PBEsol (partly with r2SCAN force constants) + T-matrix and Boltzmann transport gives Pt on C's site in 3C-SiC (space group F-43m) (charge +2, no free-carrier scattering, 1e20 defects/cm³) (remark: the same calculation in r2SCAN missed its lab check on dopants that give free carriers; the defect's scattering is probably a little low; from a small supercell, whose images affect the defect strongly) a κ<sub>ph</sub> at T = 200 K of 185 W/(m K), a κ<sub>ph</sub> at T = 400 K of 135 W/(m K) and a κ<sub>ph</sub> at T = 600 K of 104 W/(m K).